First-principles data

* scandium gold silicide (ScAuSi) in P-6m2, no. 187: DFT (r2SCAN) ρ 8.46 g/cc, energy above the convex hull of competing phases -58 meV atom⁻¹, cohesion energy 4.84 eV/atom, DOS(EF) 0.12 per eV per atom
* PbS3 in P21/m: r²SCAN+rVV10 ρ 4.95 g/cc, energy above the convex hull of competing phases 84 meV atom⁻¹, cohesion energy 3.33 eV/atom
* intermetallic Sr2CuIn3 in Cm, no. 8: DFT (r2SCAN) ρ 5.89 g/cc, energy above the convex hull of competing phases 50 meV atom⁻¹, cohesion energy 2.90 eV/atom, DOS(EF) 0.60 per eV per atom
* intermetallic YOs2 in Fd-3m, no. 227: DFT (r2SCAN) ρ 14.51 g/cc, cohesion energy 7.02 eV/atom, DOS(EF) 1.045 per eV per atom